Calculated properties

r2SCAN+rVV10 gives tetragonal HgMgSiS4 (I-4) a magnetic moment of 0.00 μB per atom.
r2SCAN+rVV10 predicts that Mg2NiH4 (I-42m) has a magnetic moment of 0.00 μB per atom.
r2SCAN gives tetragonal MgDy4Sb5 (I4/m) (remark: 4f moments left out) a magnetic moment of 0.00 μB per atom.
r2SCAN+rVV10 predicts that tetragonal Rb3I2 (I4/m) has a magnetic moment of 0.00 μB per atom.